Calculated properties

Crystal; Space group; Case; Theory; Result
tetragonal Mg2LiIr3In2; P-4m2; -; optB88-vdW; density of states at the Fermi level 0.264 states/eV per atom
rhombohedral ZrNbC2; R-3m; +1.5% strain along the [0001] axis, no transverse cell relaxation; PBE; "density of states at the Fermi level 0.345 states/eV per atom; mean Fermi velocity 6.575 10⁵ m/s; energy relative to the unstrained cell 3.800 meV/atom; uniaxial stress, positive in tension 7.146 GPa"
orthorhombic PdPtGe2; Pmc21; -; AM05; density of states at the Fermi level 0.289 states/eV per atom
tetragonal TiNi; P4/nmm; (001)-plane biaxial strain: +1%; PBEsol; "density of states at the Fermi level 1.212 states/eV per atom; mean Fermi velocity 2.072 10⁵ m/s; energy relative to the unstrained cell 1.814 meV/atom"
tetragonal PdPbBi; I4mm; (001)-plane biaxial strain: +1.5%; optB88-vdW; "density of states at the Fermi level 0.449 states/eV per atom; mean Fermi velocity 8.229 10⁵ m/s; energy relative to the unstrained cell 3.406 meV/atom; mean in-plane stress, positive in tension 1.299 GPa"
hexagonal HfN; P63/mmc; -; PBEsol; density of states at the Fermi level 0.275 states/eV per atom
trigonal Nb2GeC; P3m1; -; LDA; "density of states at the Fermi level 0.773 states/eV per atom; mean Fermi velocity 2.728 10⁵ m/s"
hexagonal TiCu; P-6m2; -; vdW-DF-cx; "density of states at the Fermi level 1.092 states/eV per atom; mean Fermi velocity 2.959 10⁵ m/s"
CsRbFe4As4; Cmmm; -3.6% biaxial strain in the (100) plane, other dimensions held; LDA; "density of states at the Fermi level 0.862 states/eV per atom; spin polarisation near the Fermi level -69.55 %; largest spin moment on one atom 1.026 μB"
tetragonal Cs2FeCl4; I4/mmm; -; LDA; "density of states at the Fermi level 0.791 states/eV per atom; spin polarisation near the Fermi level -100 %; largest spin moment on one atom 3.531 μB"
cubic Ni2AgSn; Fm-3m; -; PBEsol; "density of states at the Fermi level 0.544 states/eV per atom; mean Fermi velocity 6.374 10⁵ m/s"
cubic NiS; Fm-3m; -; WC; "density of states at the Fermi level 0.646 states/eV per atom; mean Fermi velocity 6.989 10⁵ m/s"